HSE06 ΔSCF predicts that a Si atom (bonded to 1 H at 1.60 Å and 3 Si at 2.33 to 2.34 Å; bonded to the added H; 8.1 Å into the Si from the interface) at interstitial H (charge +1; 7.3 Å into the Si from the interface) in a stack of Si(001)–SiO2 interface model 2 (remark: atoms' shifts narrowly missed their lab check; one small model of the interface; the frozen core made Si's shifts 12% too large in test molecules) has a binding-energy shift of the Si 2p photoemission line from its mean position in the defect-free Si interior of 1.13 eV.

PBEsol ΔSCF on r²SCAN geometries predicts that a rhodium substitutional in Si (charge -1, atom: Si with 3 Si at 2.29 to 2.36 Å and 1 Rh at 2.31 Å, 2.3 Å from the defect) (remark: such values missed their lab check; one k-point can split like atoms by about 0.3 eV; the frozen core may make Si's shifts 10 to 20% too large) has a Si 2p core-electron binding energy shift (ΔCEBE) relative to the pristine lattice of -0.94 eV.